Computed values

We ran PBE on InGaAlSb3 (#156) (remark: doubtful) and found that its G_VRH is 23.74 GPa, its E_VRH is 60.17 GPa, its c11 is 76.36 GPa, its c12 is 29.59 GPa, its c13 is 22.00 GPa and its c33 is 87.71 GPa.